Compound  Symmetry  Case  Method  Result
TaWGeSi3  No. 99  -0.8% (100) biaxial strain  PET-MAD-S 1.6 (machine-learned potential)  elastic strain energy 2.209 meV atom⁻¹; average in-plane normal stress (+ tensile, − compressive) -3.215 GPa
Sn6SiC  No. 156  +1.5% (0001) biaxial strain, out-of-plane dimension fixed  PET-OMat-S (machine-learned potential)  elastic strain energy 3.752 meV atom⁻¹; average in-plane normal stress (+ tensile, − compressive) 1.347 GPa
Au2InAlS2Se2  C2  -2% biaxial strain in the (010) plane  SevenNet-l3i5 (machine-learned potential)  elastic strain energy 4.172 meV atom⁻¹; average in-plane normal stress (+ tensile, − compressive) -1.344 GPa
BaSrCa2O2Te2  P3m1  +3.6% biaxial strain in the (0001) plane, other dimensions held  PBEsol  elastic strain energy 18.52 meV atom⁻¹; average in-plane normal stress (+ tensile, − compressive) 2.666 GPa
potassium hexafluoroarsenate  No. 148  uniaxial [0001] strain of -1.5%  LDA  elastic strain energy 0.693 meV atom⁻¹; uniaxial stress (+ tensile, − compressive) -1.237 GPa
anatase titanium dioxide  -  ε = +1.5% along [110], all other strain components zero  PET-MAD-S 1.6 (machine-learned potential)  elastic strain energy 2.246 meV atom⁻¹; uniaxial stress (+ tensile, − compressive) 4.217 GPa
BaZnO2  P3121  -2.4% uniaxial strain along [0001]  MACE-MPA-0+D3(BJ) (machine-learned potential)  elastic strain energy 2.577 meV atom⁻¹; uniaxial stress (+ tensile, − compressive) -2.014 GPa
sulfur trioxide  No. 14  +2.25% (001) biaxial strain  SevenNet-l3i5+D3(BJ) (machine-learned potential)  elastic strain energy 1.552 meV atom⁻¹; average in-plane normal stress (+ tensile, − compressive) 0.774 GPa
Y3Au2Ga  No. 123  uniaxial [100] strain of +1.5%  MACE-MPA-0 (machine-learned potential)  elastic strain energy 1.202 meV atom⁻¹; uniaxial stress (+ tensile, − compressive) 1.079 GPa
SC16 GaAs  Pa-3  +3% uniaxial strain along [001]  LDA  elastic strain energy 6.152 meV atom⁻¹; uniaxial stress (+ tensile, − compressive) 3.265 GPa
CaMg2Sb2  No. 164  uniaxial [11-20] strain of +1%  PBEsol  elastic strain energy 0.571 meV atom⁻¹; uniaxial stress (+ tensile, − compressive) 0.671 GPa
Mg2BeHgZn2Te6  No. 5  under +2.25% shear between [100] and [010]  PET-OMat-S (machine-learned potential)  elastic strain energy 1.171 meV atom⁻¹; shear component of the stress tensor 0.535 GPa
IrIn6  No. 123  +1.5% (110) biaxial strain  PET-MAD-S 1.6 (machine-learned potential)  elastic strain energy 2.335 meV atom⁻¹; average in-plane normal stress (+ tensile, − compressive) 1.009 GPa
ZnSiN2  R-3m  +0.5% uniaxial strain along [11-20]  LDA  elastic strain energy 0.341 meV atom⁻¹; uniaxial stress (+ tensile, − compressive) 2.547 GPa
ordered Ga0.5Al0.5O  No. 166  uniaxial [1-100] strain of +1.2%  PET-MAD-S 1.6 (machine-learned potential)  elastic strain energy 1.582 meV atom⁻¹; uniaxial stress (+ tensile, − compressive) 3.993 GPa
tin carbide  No. 136  uniaxial [001] strain of +1%  PBEsol  elastic strain energy 1.242 meV atom⁻¹; uniaxial stress (+ tensile, − compressive) 2.373 GPa